## methylated a-SiO₂ slab modeling SiOCH, bearing 2.8 Si-CH₃ groups and 1.4 OH groups per nm², (cyclopentadienyl)tris(dimethylamido)hafnium adsorbed, 1.45 nm² supercell
optB88-vdW//r²SCAN+rVV10 results
remark: not checked against measurements; one patch of a glass that a learned potential made; the slab may have a lower form
adsorption energy of the intact molecule, negative when bound: -1.20 eV